Simulation summary

| compound | system | method | remark | result |
|---|---|---|---|---|
| monoclinic gallia | Bi_Ga center, on the Ga site with 6 O neighbours at a mean 2.00 Å, net spin 0 μB at charge +2 and 1 μB at charge +1 | DD-r²SCAN + one-dimensional multiphonon theory with HSE06 coupling | from an extrapolated curve; such values missed their lab check badly, and real capture can be far faster | electron trapping cross-section at room temperature, direct multiphonon mechanism, trap charge +2 before capture 1.2e-16 cm² |
| AlN (aluminium nitride) | V_N-B_Al associate, net spin 1 μB at charge -2 and 0 μB at charge -3, in a metastable form at charge -2 | HISS + one-dimensional multiphonon theory with HSE06 coupling | it has rearranged away from the named sites; one charge is never the lowest (negative U); the same atoms are lower as another defect; such values missed their lab check badly, and real capture can be far faster | electron trapping cross-section at room temperature, direct multiphonon mechanism, trap charge -2 before capture 2.2e-19 cm² |